Ti$_6$ZnTe$_2$ (10$\bar{1}$0) surface (space group P$\bar{6}$2m, #189), 6.1 Å thick film | PBEsol | workfunction 3.67 eV
Ba$_2$Pt$_3$ (110) surface (space group Cmce, #64), 9.7 Å thick film | r2SCAN | specific surface energy 0.91 J/m2
MgFe$_2$ (space group P6$_3$/mmc, #194) | PET-OMat-S (machine-learned potential) | shear modulus (VRH average) 59.84 GPa | VRH-averaged elastic modulus E 147.7 GPa | elastic stiffness c11 177.7 GPa | elastic stiffness c12 57.72 GPa | elastic stiffness c13 44.75 GPa | elastic stiffness c33 182.7 GPa
Pt$_6$Ni$_5$P (001) surface (space group Immm, #71), 5.7 Å thick film | r2SCAN+rVV10 | magnetic moment per atom 0.50 Bohr magnetons per atom
ZrV$_2$SnSe$_8$ (space group C2, #5) | LDA (remark: doubtful: it includes the strain energy of another functional's geometry) | ΔH$_f$ -0.66 eV/atom
In$_2$AlF$_6$ (010) surface (space group C2/m, #12), 10.8 Å thick film | PBEsol | specific surface energy 0.21 J/m2
scandium monogermanide (ScGe) (space group Pnma, #62), (001) facet, 10.8 Å thick film | r2SCAN | specific surface energy 1.71 J/m2
CdIn4As4Se (space group R3m), Ge substituting for As (site 1 of 4), 1 in 16 | HSEsol (remark: doubtful) | net spin magnetisation per cell 0.000 Bohr magnetons | highest spin moment of any atom 0.000 Bohr magnetons